Calculated properties

Formula, Space group, Theory, Superconducting Tc within the isotropic approximation to Eliashberg theory [K]
Y3As2Te, No. 164, isotropic Eliashberg theory in r²SCAN, 0.0
Ti2V3C5, C2/m, isotropic Eliashberg theory in r²SCAN, 11.6
Y2Nb2C3, No. 12, isotropic Eliashberg theory in r²SCAN, 0.4
Zr4N3, No. 12, isotropic Eliashberg theory in r²SCAN, 1.2